{"formula": "aqueous [Au(C3H4N2)2(H2O)2]³⁺", "case": "square planar, singlet, ligand bound by 2 ring N, protonated at ring N ×2; ligand, in any protonation state: pyrazole", "xc": "ωB97M-V/SMD//B3LYP-D4 with no outer waters", "Wiberg bond order of the Au–N(ring) bond": 0.52, "WBI for the Au–O_water bond": 0.32}